Fe3NiAs4 (Pm, no. 6), compare: elements
functional: PBEsol
volume calculated with the PBEsol functional: 12.94 A^3/atom
PBEsol formation energy: -0.317 eV per atom
largest atomic magnetic moment calculated with the PBEsol functional: 0.00 Bohr magnetons

In3GaO6 (R3, no. 146)
functional: r2SCAN
shear modulus of elasticity: 75 GPa
Young modulus: 197 GPa

BaYCuTe3 (Cmcm, no. 63)
functional: HSE06
theoretical E_g^dir: 1.52 eV
theoretical band gap including spin-orbit coupling: 0.91 eV

AgMg2InTe4 (I-42m, no. 121)
functional: r2SCAN+rVV10
shear modulus of elasticity: 13 GPa
Young modulus: 35 GPa

MnPd4 (Cmmm, no. 65)
functional: r2SCAN, quasi-harmonic to first order
r2SCAN-calculated average linear thermal expansivity at T = 300 K: 12.82 10⁻⁶/K
mean α_L (r²SCAN, 300–1000 K): 13.3 10⁻⁶/K
r2SCAN Grüneisen parameter γ at 300 K: 2.30
thermal pressure coefficient αK_T at 300 K calculated with r²SCAN: 6.26 MPa/K

Mo2SeS3 (P3m1, no. 156)
functional: r2SCAN+rVV10
mass density: 5.44 g cm⁻³
signed distance to the hull of all other phases (positive above): 7 meV per atom
cohesion energy: 4.91 eV per atom

RbAs (P212121, no. 19)
functional: HSE06
ΔE_f: -0.47 eV per atom

(100) NaTaN2 surface (Fd-3m, no. 227)
functional: r2SCAN+rVV10
γ_surf: 1.14 J/m²

CrCo6Ga5 (P-3m1), double counting: fixed, bands: r2scan, kelvin: 600
functional: r2SCAN+DMFT at 600 K with a fixed double counting
sensitivity of the electrical resistivity to a factor-of-ten decrease in the assumed scattering rate: 18 %
S²σ (paramagnetic, DMFT, T = 600 K): 5.3 μW/(cm K²)
electronic thermal conductivity κ_e in the paramagnetic state at 600 K from DMFT: 9.8 W/m-K

crednerite CuMnO2
functional: the RPA on the spins' coupling (on r2SCAN+U's orbitals)
RPA energy gain of ferromagnetic over antiparallel alignment: -43 meV per magnetic atom

Cu3BSe4 (I-42m, no. 121)
functional: r2SCAN, with independent particles
k (film, λ = 193 nm): 1.45
film refractive index at 193 nm: 2.15

Cu2ZnGeTe2S2 (C2, no. 5)
functional: r2SCAN
static dielectric constant κ: 14.3

Sr2Bi2Te5 (P-3m1), temperature: 600, carriers: electrons, doping: 19
functional: r2SCAN's bands with HSE06's correction to the gap (without spin-orbit coupling)
theoretical band gap of the band structure used: 1.08 eV

β-Sr2GeN2
functional: G₀W₀@r2SCAN
G0W0 band narrowing at the Fermi level (r2SCAN starting point): -10 %
width of the occupied bands in r²SCAN-based single-shot GW: 4.58 eV
quasiparticle residue Z_F at the Fermi surface in G₀W₀ starting from r2SCAN: 0.677

SrBe3O4 (P-62c, no. 190)
functional: Boltzmann equation in r2SCAN
relative coherence contribution to the lattice thermal conductivity at 300 K (BTE, r2SCAN): 5.13 %
lattice thermal conductivity anisotropy κ_max/κ_min at 300 K (r2SCAN): 1.05
minimum over directions of the r2SCAN lattice thermal conductivity (LTC) at 300 K: 9.04 W/m-K
mode-averaged phonon linewidth normalized by frequency at 300 K with the r2SCAN meta-GGA: 1.8 %
direction-averaged lattice contribution to the thermal conductivity at 300 K from Boltzmann transport theory at the r2SCAN level: 9.31 W/m-K

MgZr3O (Cmcm, no. 63)
functional: r2SCAN
ρ_ph(300 K) along the best-conducting direction (r2SCAN, SOC-corrected where applicable): 29.08 uOhm cm

PbSc4Se3 (I4/mmm, no. 139)
functional: Ziman's formula (on r2SCAN's electron-phonon coupling, with PBEsol's spin-orbit correction)
temperature coefficient of the phonon-limited resistivity at 300 K (r2SCAN, with any spin-orbit correction): 0.356 % per K

Sc3Pt2 (P4/mbm, no. 127)
functional: r2SCAN+rVV10
ΔE_f: -1.08 eV per atom

Ti3Rh2In3 (P-62m), (10-10) surface
functional: r2SCAN
γ_surf: 1.49 J/m²

half-Heusler YNiSb
functional: strained cells' stresses (r2SCAN+rVV10)
longitudinal (P-wave) modulus fed into AMSET: 186 GPa

ScHfTi2Sb2 (I4mm, no. 107)
functional: PBEsol
mass density: 7.83 g cm⁻³
signed distance to the hull of all other phases (positive above): 11 meV per atom
N(E_F): 0.77 per eV per atom

NaSc2S3 (P-3m1, no. 164)
functional: r2SCAN, for the best-conducting or the mean polarisation
interband onset energy (interband ε₂ = 1, best-conducting or average polarisation): 1.03 eV
energy of the first plasmon for the polarisation of highest conductivity or averaged over polarisations: 1.69 eV

Hg2CdSe3 (Imm2, no. 44)
functional: r2SCAN+rVV10
incompressibility: 53 GPa

Cs2NaBiBr6 (Fm-3m)
functional: r2SCAN+rVV10
net magnetic moment μ: 0.00 μ_B/atom